A neutral Cu vacancy in Cu5 Pd5 Sm2 in Cmmm (Cu-rich) was studied in DFT-r2SCAN, where its defect formation energy equals 0.9 eV. Within r²SCANh, Zn5Te4S in Imm2 is found to have a volume of 27 Å³ per atom.